Within DFT-PBEsol, CuY2O4 (space group #139) is found to have a cell volume per atom of 12.1 Å3/atom.